[r2SCAN+D3(BJ)-ATM] titanium zirconium carbide (TiZrC2) in P4/mmm: mean atomic volume = 12 Å³ per atom
[PBE+D3(BJ)] Al2SeS in P-6m2, Se_i (q = 0), 32-atom cell, from the pure elements: energy of formation = -0.2 eV